Simulation summary

HSE06 on r2SCAN geometries run on amorphous InGaZnO4 cooled from the melt at 3 K/ps, O atom (bonded to 2 In, 1 Ga and 1 Zn at 1.99 to 2.34 Å), defect-free, quenched sample 4 (remark: such values missed their lab check; a learned potential made the glass) finished: quadrupole coupling C_Q of ¹⁷O = 5.20 MHz